Calculated properties

[harmonic transition-state theory on RPBE//rev-vdW-DF2] reaction Ru(acac)3* → Ru(CH3C(O)CHC(CH2)O)(acac)2* + H* on Ru(0001) precovered with 5.0 H per nm², 1.59 nm² cell, acac: acetylacetonate (remark: the search may have missed a lower arrangement of the layer; any barrier to entering the layer is left out; may be too fast, as any rise to the separated fragments isn't counted): log10 of the reactive uptake coefficient at 300 °C, excluding site blocking by the layer = -23.4
[harmonic transition-state theory on r2SCAN+rVV10//rev-vdW-DF2] reaction Cu(dmap)2* → Cu(CH3N(CH3)CH2C(CH3)O)(dmap)* + H* on Al-terminated θ-CuAl2(001) precovered with 3.8 CH3 per nm², 1.83 nm² cell, dmap: 1-dimethylamino-2-propoxide (remark: the same calculation in rev-vdW-DF2 missed its lab check on clean surfaces' barriers; the barrier may be too high, as the path starts above the reactants' lowest state; the surface itself rearranges; the layer rearranges into a higher form than its reference, and a lower one may exist; the search may have missed a lower arrangement of the layer; may be too fast, as any rise to the separated fragments isn't counted): log10 of the reactive uptake coefficient at 300 °C, excluding site blocking by the layer = 0.0
[harmonic transition-state theory on rev-vdW-DF2] dissociation of CO2* into CO* and O* on the Si-terminated (112) surface of tetragonal MoSi2 precovered with 7.3 O atoms/nm², surface cell area 1.24 nm² (remark: this method missed its lab check on clean surfaces' barriers; the layer has a lower arrangement that the search missed; the surface itself rearranges; counts from the reactant's rearranged layer; the top may be too high, as its layer is in a higher form than the reactant's; may include a further rebuilding of the surface; any barrier to entering the layer is left out; only an estimate, as no saddle converged): log10 of the reactive uptake coefficient at 300 °C, excluding site blocking by the layer = 0.0
[harmonic transition-state theory on RPBE//rev-vdW-DF2] reaction AlH3(N(CH3)3)* → AlH3* + N(CH3)3* on Mo(110) precovered with 10.7 F per nm², surface cell area 1.12 nm² (remark: the layer has a lower arrangement that the search missed; the barrier may be too high, as the path starts above the reactants' lowest state; the layer rearranges into a higher form than its reference, and a lower one may exist; only an estimate, as no saddle converged; may be too fast, as any rise to the separated fragments isn't counted): log10 of the reactive uptake coefficient at 300 °C, excluding site blocking by the layer = -0.9
[harmonic transition-state theory on rev-vdW-DF2] reaction Ir(EtCp)(cod)* → Ir(cyclo[CCH2CH2CHCHCH2CH2CH])(EtCp)* + H* on Ir(111) precovered with 5.0 O per nm², 1.61 nm² cell, cod: 1,5-cyclooctadiene (remark: this method missed its lab check on clean surfaces' barriers; the barrier may be too high, as the path starts above the reactants' lowest state; any barrier to entering the layer is left out; may be too fast, as any rise to the separated fragments isn't counted): log10 of the reactive uptake coefficient at 300 °C, excluding site blocking by the layer = -0.1
[harmonic transition-state theory on rev-vdW-DF2] reaction Rh(acac)3* → Rh(CH3C(O)CHC(CH2)O)(acac)2* + H* on Rh(111) precovered with 5.1 O per nm², 1.57 nm² cell, acac: acetylacetonate (remark: this method missed its lab check on clean surfaces' barriers; any barrier to entering the layer is left out; may be too fast, as any rise to the separated fragments isn't counted): log10 of the reactive uptake coefficient at 300 °C, excluding site blocking by the layer = 0.0
[harmonic transition-state theory on RPBE//rev-vdW-DF2] cyclo[CH(SiH3)CHCHCHCH](ads) → Cp(ads) + SiH3(ads) on the Si-terminated (111) surface of C54-TiSi2: log10 of the reactive uptake coefficient per gas-surface collision at T = 300 °C = -12.7
[harmonic transition-state theory on r2SCAN+rVV10//rev-vdW-DF2] reaction Ni(CO)4* → Ni(CO)3* + CO* on Ni/Si-terminated NiSi(111) precovered with 2.6 H per nm², surface cell area 1.16 nm² (remark: the same calculation in rev-vdW-DF2 missed its lab check on clean surfaces' barriers; only an estimate, as no saddle converged; may be too fast, as any rise to the separated fragments isn't counted): log10 of the reactive uptake coefficient at 300 °C, excluding site blocking by the layer = 0.0